Computed values

compound	symmetry	method	remark	formation energy from the elements [eV per atom]
TiWAl4	Amm2	LDA	doubtful: it includes the strain energy of another functional's geometry	-0.22